AlIr₄ in #87 | r²SCAN | ε2^inter(0.5 eV) 52 | ε2^inter(0.75 eV) 64 | ε2^inter(1 eV) 63 | ε2^inter(1.25 eV) 55 | ε2^inter(1.5 eV) 61 | ε2^inter(2 eV) 42
Ta4Pt5Zn in P4/mmm | r²SCAN | ε2^inter(0.5 eV) 49 | ε2^inter(0.75 eV) 30 | ε2^inter(1 eV) 35 | ε2^inter(1.25 eV) 36 | ε2^inter(1.5 eV) 34 | ε2^inter(2 eV) 27
AlW₂Si in #99 | r²SCAN | ε2^inter(3 eV) 22 | ε2^inter(5 eV) 20
IrMn₂Sr₃O₉ in #164 | r²SCAN+U | ε2^inter(3 eV) 3.6 | ε2^inter(5 eV) 2.6
AlGa₆ in #123 | r²SCAN | ε2^inter(3 eV) 7.6 | ε2^inter(5 eV) 1.6
ZnLa₂N₂ in #139 | r²SCAN | ε2^inter(3 eV) 4.1 | ε2^inter(5 eV) 5.9
Pt₂IrRh in #129 | r²SCAN | ε2^inter(0.5 eV) 241 | ε2^inter(0.75 eV) 127 | ε2^inter(1 eV) 74 | ε2^inter(1.25 eV) 48 | ε2^inter(1.5 eV) 37 | ε2^inter(2 eV) 28
Zr₃AgS₆ in #148 | r²SCAN | ε2^inter(3 eV) 7.2 | ε2^inter(5 eV) 6.8